PtNi3 [R-3m] (+3% shear strain between [1-100] and [0001]) was studied in PBEsol+DMFT, where its long-time d-shell moment in the paramagnet (maximum over sites) equals 0.432 μ_B, its maximum equal-time d-shell moment equals 1.057 μ_B and its effective mass enhancement equals 2.552.

Within PBEsol+DMFT, RuIr [P-6m2] is found to have a long-time d-shell moment in the paramagnet (maximum over sites) of 0.109 μ_B, a maximum equal-time d-shell moment of 1.591 μ_B and an effective mass enhancement of 1.114.

Within PBEsol+DMFT, rhombohedral Mo4Se3 [R-3m] (on the lattice of Bi4Se3) is found to have a long-time d-shell moment in the paramagnet (maximum over sites) of 2.917 μ_B and a maximum equal-time d-shell moment of 3.168 μ_B.

Li2ScRhO4 [P2/m] was studied in PBEsol+DMFT, where its long-time d-shell moment in the paramagnet (maximum over sites) equals 0.035 μ_B and its maximum equal-time d-shell moment equals 1.052 μ_B.

hexagonal CrGe2 [P6222] was studied in PBEsol+DMFT, where its long-time d-shell moment in the paramagnet (maximum over sites) equals 0.263 μ_B and its maximum equal-time d-shell moment equals 1.988 μ_B.

Within PBEsol+DMFT, tetragonal Nb2S [P4/nmm] (+3% uniaxial strain along [110], other dimensions held) is found to have a long-time d-shell moment in the paramagnet (maximum over sites) of 0.121 μ_B, a maximum equal-time d-shell moment of 1.712 μ_B and an effective mass enhancement of 1.116.

cubic W3Ti [Pm-3n] was studied in PBEsol+DMFT, where its long-time d-shell moment in the paramagnet (maximum over sites) equals 0.206 μ_B, its maximum equal-time d-shell moment equals 1.580 μ_B and its effective mass enhancement equals 1.092.

monoclinic TiS2Br2 [C2/m] was studied in PBEsol+DMFT, where its long-time d-shell moment in the paramagnet (maximum over sites) equals 0.000 μ_B and its maximum equal-time d-shell moment equals 1.419 μ_B.

Within PBEsol+DMFT, TiCr3Al2 [P4/mmm] is found to have a long-time d-shell moment in the paramagnet (maximum over sites) of 2.844 μ_B and a maximum equal-time d-shell moment of 3.240 μ_B.

cubic LiCo2Si [Fm-3m] was studied in PBEsol+DMFT, where its long-time d-shell moment in the paramagnet (maximum over sites) equals 0.103 μ_B, its maximum equal-time d-shell moment equals 1.333 μ_B and its effective mass enhancement equals 1.377.

Within PBEsol+DMFT, tetragonal SrRu2Ge2 [I4/mmm] is found to have a long-time d-shell moment in the paramagnet (maximum over sites) of 0.061 μ_B, a maximum equal-time d-shell moment of 1.437 μ_B and an effective mass enhancement of 1.117.

Within PBEsol+DMFT, ZrTiIr6 [P4/mmm] is found to have a long-time d-shell moment in the paramagnet (maximum over sites) of 0.014 μ_B, a maximum equal-time d-shell moment of 1.558 μ_B and an effective mass enhancement of 1.011.

hexagonal TaNb2N3 [P63mc] was studied in PBEsol+DMFT, where its long-time d-shell moment in the paramagnet (maximum over sites) equals 0.062 μ_B, its maximum equal-time d-shell moment equals 1.634 μ_B and its effective mass enhancement equals 1.062.

MgY2Rh2 [Immm] (at 1.5 GPa) was studied in PBEsol+DMFT, where its long-time d-shell moment in the paramagnet (maximum over sites) equals 0.031 μ_B, its maximum equal-time d-shell moment equals 1.124 μ_B and its effective mass enhancement equals 1.032.

SrRhGa [P4/nmm] (-0.75% biaxial strain in the (001) plane) was studied in PBEsol+DMFT, where its long-time d-shell moment in the paramagnet (maximum over sites) equals 0.014 μ_B, its maximum equal-time d-shell moment equals 1.114 μ_B and its effective mass enhancement equals 1.030.

Within PBEsol+DMFT, orthorhombic YNiB2 [Amm2] is found to have a long-time d-shell moment in the paramagnet (maximum over sites) of 0.069 μ_B, a maximum equal-time d-shell moment of 1.073 μ_B and an effective mass enhancement of 1.096.

Within PBEsol+DMFT, B19 VPt [Pmma] is found to have a long-time d-shell moment in the paramagnet (maximum over sites) of 0.471 μ_B, a maximum equal-time d-shell moment of 1.967 μ_B and an effective mass enhancement of 1.479.

Within PBEsol+DMFT, orthorhombic TiRhPt [Imm2] is found to have a long-time d-shell moment in the paramagnet (maximum over sites) of 0.129 μ_B, a maximum equal-time d-shell moment of 1.552 μ_B and an effective mass enhancement of 1.127.

Within PBEsol+DMFT, tetragonal V2Ir3Ga [P4/mmm] is found to have a long-time d-shell moment in the paramagnet (maximum over sites) of 0.313 μ_B, a maximum equal-time d-shell moment of 1.861 μ_B and an effective mass enhancement of 1.255.

Within PBEsol+DMFT, monoclinic NbOClBr2 [C2] is found to have a long-time d-shell moment in the paramagnet (maximum over sites) of 0.052 μ_B and a maximum equal-time d-shell moment of 1.500 μ_B.

monoclinic Co3Ag2Ni [C2/m] was studied in PBEsol+DMFT, where its long-time d-shell moment in the paramagnet (maximum over sites) equals 1.117 μ_B, its maximum equal-time d-shell moment equals 1.705 μ_B and its effective mass enhancement equals 3.160.

Mn3Si [Pm-3n] was studied in PBEsol+DMFT, where its long-time d-shell moment in the paramagnet (maximum over sites) equals 0.748 μ_B, its maximum equal-time d-shell moment equals 2.078 μ_B and its effective mass enhancement equals 1.856.

tetragonal WRu2Ni [P4/mmm] (+1% uniaxial strain along [001]) was studied in PBEsol+DMFT, where its long-time d-shell moment in the paramagnet (maximum over sites) equals 0.113 μ_B, its maximum equal-time d-shell moment equals 1.530 μ_B and its effective mass enhancement equals 1.217.

tetragonal Ti3O4 [I4/mmm] was studied in PBEsol+DMFT, where its long-time d-shell moment in the paramagnet (maximum over sites) equals 0.116 μ_B, its maximum equal-time d-shell moment equals 1.415 μ_B and its effective mass enhancement equals 1.307.